Within r2SCAN meta-GGA, PdNi5 in P-62m is found to have a DOS near EF (about ±0.4 eV) of 1.327 states/eV per atom, a spin polarisation near the Fermi level of -78.88 % and a largest atomic spin magnetic moment of 0.802 μB.
Ga replacing In (GaIn) in In₂Pt₈P in Cmmm, orthorhombic (1 in 6) was studied in vdW-DF2, where its DOS near EF (about ±0.4 eV) equals 0.467 states/eV per atom.